At the PBE level, Ru2 Ta1 Ti1 (P4/mmm) shows a ΔEf of -0.53 eV atom⁻¹.
At the PBEsol level, Au1 Ir1 (Pm-3m) shows a ΔEf of 0.65 eV atom⁻¹.
At the PBE level, Ge4 Si3 Zr1 (Pm) shows a ΔEf of 0.03 eV atom⁻¹.
At the LDA level, O6 Sc2 Sr1 Zr1 (R32) shows a ΔEf of -3.59 eV atom⁻¹.
According to PBE, Cu2 Ni1 (Fm-3m) has a ΔEf of 0.44 eV atom⁻¹.
According to MACE-MPA-0+D3(BJ) (machine-learned potential), Ba2 O6 Ti1 Zr1 (P4mm) has a ΔEf of -3.37 eV atom⁻¹.
According to PET-OMat-S (machine-learned potential), Cd3 Mg3 S5 Te1 (P3m1) has a ΔEf of -0.96 eV atom⁻¹.
At the PBEsol level, Ge2 Ni3 (P-6m2) shows a ΔEf of -0.33 eV atom⁻¹.
At the PBEsol level, TiWGe2Si2 (C2) shows a ΔEf of -0.36 eV atom⁻¹.
At the SCAN level, Bi1 O6 Pb2 Ta1 (P4/mmm) (remark: doubtful: it includes the strain energy of another functional's geometry) shows a ΔEf of -1.61 eV atom⁻¹.
At the PBE level, Ba1 O6 Sr1 Ti2 (P4mm) shows a ΔEf of -3.13 eV atom⁻¹.
According to MACE-MPA-0 (machine-learned potential), Ca1 O6 Pb1 Sn1 Zr1 (F-43m) has a ΔEf of -2.40 eV atom⁻¹.